{"compound": "tetragonal Ga2CaSe4", "space_group": "P-42m", "method": "TM", "electron effective mass m* [m₀]": 0.20}
{"compound": "monoclinic Na3K3O2S", "space_group": "Cm", "method": "mTASK", "electron effective mass m* [m₀]": 0.56}
{"compound": "monoclinic In2Al2GaBAs6", "space_group": "Cm", "method": "r2SCAN+D3(BJ)", "electron effective mass m* [m₀]": 0.10}
{"compound": "cubic IrScLiSb", "space_group": "F-43m", "method": "vdW-DF3-opt1", "electron effective mass m* [m₀]": 0.45}
{"compound": "Ca2SnSe3", "space_group": "P-3m1", "method": "WC", "electron effective mass m* [m₀]": 0.22}
{"compound": "AuBO2", "space_group": "Cc", "method": "r2SCAN", "electron effective mass m* [m₀]": 1.67}
{"compound": "MgZn3Se4", "space_group": "Amm2", "method": "LDA", "electron effective mass m* [m₀]": 0.12}
{"compound": "BaLuO6Cl", "space_group": "P312", "method": "WC", "electron effective mass m* [m₀]": 0.59}
{"compound": "monoclinic Sn3S2BrCl", "space_group": "Cm", "method": "LDA", "remark": "doubtful: it relaxed to a cell whose proportions differ from the given one's by over 8%", "electron effective mass m* [m₀]": 0.24}
{"compound": "monoclinic HfAg4Te3S", "space_group": "Cm", "method": "PBEsol", "electron effective mass m* [m₀]": 0.29}
{"compound": "monoclinic Zr3Zn2O8", "space_group": "C2/m", "method": "r2SCAN", "electron effective mass m* [m₀]": 0.76}
{"compound": "monoclinic Sr2Ba2AsSbI2", "space_group": "P2/m", "method": "TASK", "remark": "doubtful", "electron effective mass m* [m₀]": 0.46}
{"compound": "monoclinic Al2Si2S5O", "space_group": "Cm", "method": "PBEsol", "remark": "doubtful", "electron effective mass m* [m₀]": 0.59}
{"compound": "tetragonal Be4RbAs3", "space_group": "P4/mmm", "method": "mBJ", "electron effective mass m* [m₀]": 0.41}
{"compound": "tetragonal Cd2GeTe4", "space_group": "I-4", "method": "PBEsol", "electron effective mass m* [m₀]": 0.07}
{"compound": "monoclinic Al2SrO4", "space_group": "P2_1/m", "method": "vdW-DF", "electron effective mass m* [m₀]": 0.42}
{"compound": "Ca2ZnO3", "space_group": "P21/m", "method": "HSE06", "electron effective mass m* [m₀]": 0.37}
{"compound": "cubic In2MoNaF6", "space_group": "Fm-3m", "method": "r2SCAN+rVV10", "electron effective mass m* [m₀]": 0.43}
{"compound": "triclinic AlMnAgTe3", "space_group": "P1", "method": "PBEsol", "electron effective mass m* [m₀]": 0.83}
{"compound": "tetragonal GaAlAu2S4", "space_group": "I-4", "method": "EV93", "electron effective mass m* [m₀]": 0.17}
{"compound": "orthorhombic PdCs2ClBr3", "space_group": "Amm2", "method": "r2SCAN+SOC", "remark": "doubtful", "electron effective mass m* [m₀]": 1.23}
{"compound": "orthorhombic CuMgCsSe2", "space_group": "Cmme", "method": "r2SCAN", "electron effective mass m* [m₀]": 0.40}
{"compound": "Rb2PdO2", "space_group": "Immm", "method": "LDA", "electron effective mass m* [m₀]": 1.72}
{"compound": "monoclinic GaAl2YN4", "space_group": "Pm", "method": "r2SCAN+SOC", "electron effective mass m* [m₀]": 0.27}
{"compound": "monoclinic TiLi2RbCsSe4", "space_group": "P2", "method": "AK13", "remark": "doubtful", "electron effective mass m* [m₀]": 4.04}
{"compound": "rhombohedral Li2NaAs", "space_group": "R3m", "method": "SG4", "remark": "doubtful: the gap is so narrow that the bands may be inverted", "electron effective mass m* [m₀]": 0.08}
{"compound": "trigonal Sn4HfS3Se7", "space_group": "P3m1", "method": "LDA", "remark": "doubtful: the gap is so narrow that the bands may be inverted", "electron effective mass m* [m₀]": 0.44}
{"compound": "tetragonal Zn2MgS2Se", "space_group": "I-4m2", "method": "TASK", "electron effective mass m* [m₀]": 0.25}
{"compound": "CdIn2SiO6", "space_group": "R3", "method": "rMS-RPBEl", "electron effective mass m* [m₀]": 0.20}
{"compound": "NaLaSn2O6", "space_group": "R3", "method": "HSE06", "electron effective mass m* [m₀]": 0.39}
{"compound": "monoclinic SnThK2S4", "space_group": "P2/m", "method": "PBEsol", "electron effective mass m* [m₀]": 0.87}
{"compound": "rhombohedral HgPb4S5", "space_group": "R-3m", "method": "LDA", "remark": "doubtful", "electron effective mass m* [m₀]": 0.16}